Sn₂PtS₂Se₄ (space group P3m1, No. 156), neutral S_Se center (site 3 of 4), 63-site supercell, all Δμ = 0 relative to the elemental phases; rVV10; formation energy: -0.11 eV
PtAgF₆ (space group P3̄1c, No. 163), neutral v_Pt center, 48-site supercell, all Δμ = 0 relative to the elemental phases; PET-MAD-S 1.6 (machine-learned potential); formation energy: 7.99 eV